{"formula": "Ca2Na2C3O9", "sg": "Amm2", "case": "carbon-site boron (site 1 of 2), substitution level 1/6", "xc": "MS0", "remark": "doubtful: it includes the strain energy of another functional's geometry", "substitutional energy [eV]": -0.84}
{"formula": "BaCaTe4", "sg": "P4/nbm", "case": "Sr substituting for Ca, 1 in 8", "xc": "HSE06", "remark": "doubtful: it includes the strain energy of another functional's geometry", "substitutional energy [eV]": -0.28}
{"formula": "Sb4O5Cl2", "sg": "P21/c", "case": "Br substituting for Cl, 1 in 8", "xc": "LDA", "remark": "doubtful: it includes the strain energy of another functional's geometry", "substitutional energy [eV]": 0.25}
{"formula": "MgTi2Nb", "sg": "P4/mmm", "case": "V substituting for Ti, 1 in 16", "xc": "HSE06", "remark": "doubtful: it includes the strain energy of another functional's geometry", "substitutional energy [eV]": 0.19}
{"formula": "B20 NiSi", "sg": "P213", "case": "C substituting for Si, 1 in 16", "xc": "PET-OMat-S (machine-learned potential)", "substitutional energy [eV]": 3.58}
{"formula": "Ag10LaSr", "sg": "Pmmm", "case": "silver-site gold (site 2 of 5), substitution level 1/20", "xc": "optPBE-vdW", "remark": "doubtful: it includes the strain energy of another functional's geometry", "substitutional energy [eV]": -0.43}
{"formula": "MnAu7", "sg": "C2/m", "case": "Mo substituting for Mn, 1 in 4", "xc": "r2SCAN", "substitutional energy [eV]": 2.23}
{"formula": "Al3GaSc2N6", "sg": "P4mm", "case": "scandium-site yttrium (site 1 of 2), substitution level 1/8", "xc": "HSE06", "remark": "doubtful: it includes the strain energy of another functional's geometry", "substitutional energy [eV]": 2.08}
{"formula": "cubic elpasolite InKCs2Cl6", "case": "indium-site lead, substitution level 1/4", "xc": "PET-OMat-S+D3(BJ) (machine-learned potential)", "substitutional energy [eV]": 1.69}
{"formula": "Hg3SeTe2", "sg": "Imm2", "case": "Au substituting for Hg (next to 2 Se and 2 Te), 1 in 15", "xc": "PBEsol", "substitutional energy [eV]": 0.73}
{"formula": "In2Pd8La", "sg": "P-1", "case": "palladium-site gold (site 4 of 4), substitution level 1/24", "xc": "HSE06", "remark": "doubtful: it includes the strain energy of another functional's geometry", "substitutional energy [eV]": 0.34}
{"formula": "Ca2LaAl9", "sg": "R-3m", "case": "Mg substituting for Ca, 1 in 8", "xc": "r²SCAN+SOC", "remark": "doubtful: it includes the strain energy of another functional's geometry", "substitutional energy [eV]": 1.12}
{"formula": "α-PbO2-type SnO2", "sg": "Pbcn", "case": "Li substituting for Sn, 1 in 16", "xc": "r²SCAN+rVV10", "remark": "doubtful: it includes the strain energy of another functional's geometry", "substitutional energy [eV]": 6.86}
{"formula": "chalcopyrite SnCdAs2", "case": "tin-site zirconium, substitution level 1/8", "xc": "r2SCAN", "substitutional energy [eV]": -0.98}
{"formula": "ordered InAs0.75Sb0.25", "sg": "P1", "case": "antimony-site germanium, substitution level 1/4", "xc": "HSE06", "remark": "doubtful: it includes the strain energy of another functional's geometry", "substitutional energy [eV]": 1.13}
{"formula": "C15 Cr2Ti", "case": "chromium-site copper, substitution level 1/16", "xc": "LDA", "remark": "doubtful: it includes the strain energy of another functional's geometry", "substitutional energy [eV]": 0.98}
{"formula": "Cr3C2", "sg": "Cmcm", "case": "Sn substituting for Cr (site 1 of 2), 1 in 18", "xc": "LDA", "remark": "doubtful: it includes the strain energy of another functional's geometry", "substitutional energy [eV]": 5.20}
{"formula": "Hf4Ir3Cu", "sg": "Pmm2", "case": "Zn substituting for Cu, 1 in 4", "xc": "r²SCAN+rVV10", "remark": "doubtful: it includes the strain energy of another functional's geometry", "substitutional energy [eV]": -0.04}
{"formula": "AgW4", "sg": "I4/m", "case": "silver-site copper, substitution level 1/5", "xc": "r2SCAN", "substitutional energy [eV]": -0.79}
{"formula": "chalcopyrite ZnSnAs2", "sg": "I-42d", "case": "Cd substituting for Zn, 1 in 8", "xc": "PBEsol", "substitutional energy [eV]": 0.33}
{"formula": "laitakarite (Bi4Se3)", "case": "selenium-site chlorine (3-fold site), substitution level 1/12", "xc": "r²SCAN+D3(BJ)", "substitutional energy [eV]": -0.09}
{"formula": "In6NP2As3", "sg": "P1", "case": "arsenic-site tin (site 1 of 3), substitution level 1/12", "xc": "PBEsol", "remark": "doubtful", "substitutional energy [eV]": 1.53}
{"formula": "SnInSb2", "sg": "R-3m", "case": "indium-site gallium, substitution level 1/7", "xc": "PET-MAD-S 1.6 (machine-learned potential)", "substitutional energy [eV]": 0.29}
{"formula": "TiAl3-type Pd3In", "sg": "I4/mmm", "case": "Be substituting for Pd (site 2 of 2), 1 in 24", "xc": "r2SCAN", "substitutional energy [eV]": 0.60}
{"formula": "Ga7Te10", "sg": "R32", "case": "gallium-site nickel (site 1 of 3), substitution level 1/14", "xc": "LDA", "remark": "doubtful: it includes the strain energy of another functional's geometry", "substitutional energy [eV]": 1.45}
{"formula": "CrPd3Au2", "sg": "P2/m", "case": "Ag substituting for Pd (next to 6 Au, 2 Cr and 4 Pd), 1 in 12", "xc": "PET-OMat-S (machine-learned potential)", "substitutional energy [eV]": 0.21}
{"formula": "Sn3PtS7Te", "sg": "R3m", "case": "Cr substituting for Pt, 1 in 4", "xc": "PBEsol", "substitutional energy [eV]": -0.29}
{"formula": "ScRbTe2", "sg": "R3m", "case": "tellurium-site sulfur (site 2 of 2), substitution level 1/14", "xc": "PET-OMAD-S (machine-learned potential)", "substitutional energy [eV]": -0.80}
{"formula": "ZnLi2Si", "sg": "P-3m1", "case": "zinc-site gallium, substitution level 1/18", "xc": "r2SCAN", "remark": "doubtful", "substitutional energy [eV]": 0.15}
{"formula": "orthorhombic InLaO3", "sg": "Pnma", "case": "lanthanum-site yttrium, substitution level 1/8", "xc": "HSE06", "remark": "doubtful: it includes the strain energy of another functional's geometry", "substitutional energy [eV]": 0.03}
{"formula": "orthorhombic PtSi", "sg": "Pnma", "case": "Ag substituting for Si, 1 in 16", "xc": "PBEsol", "substitutional energy [eV]": 0.73}
{"formula": "Au2YSi2", "sg": "I4/mmm", "case": "silicon-site indium, substitution level 1/10", "xc": "HSE06", "substitutional energy [eV]": 0.59}